Compound & Space group & Theory & Reflectivity (450 nm) [%] & Reflectivity (550 nm) [%] & Reflectivity (633 nm) [%] & Reflectivity (650 nm) [%] \\
\hline
LaSc2 & P-3m1 & DFT (r2SCAN) & 66 & 65 & 66 & 66 \\
Ni₃Ge₂ & Pnma, no. 62 & DFT (r2SCAN) & 42 & 51 & 58 & 59 \\
Ca₃Zn₂Sn₄ & C2/m, no. 12 & DFT (r2SCAN) & 58 & 55 & 53 & 52 \\
Ca₂Ni₃ZnGe₄ & P-4m2, no. 115 & DFT (r2SCAN) & 36 & 51 & 57 & 58 \\
Sr₂Pd₆BiSb & C2/m, no. 12 & DFT (r2SCAN) & 50 & 51 & 52 & 52 \\
HfCrGe & I4/mmm, no. 139 & DFT (r2SCAN) & 46 & 49 & 54 & 54 \\
Sc6MnAl2 & P-62m & DFT (r2SCAN) & 46 & 45 & 48 & 49 \\
Hg₅Te₄Se & R3m, no. 160 & r²SCAN+rVV10 & 32 & 38 & 40 & 40 \\